At the PBEsol level, Sn substituting for Al (4-fold site) in Al2CS (space group P3m1) (1 in 18) (remark: doubtful: the moment doesn't fit the electron count, so bands are partly filled on this k-mesh) shows a total magnetic moment per cell of 0.578 μ_B and a highest spin moment of any atom of 0.084 μ_B.

At the PBEsol level, Na substituting for Mg in Mg2OsH6 (space group Fm-3m) (1 in 16) shows a total magnetic moment per cell of 1 μ_B and a highest spin moment of any atom of 0.170 μ_B.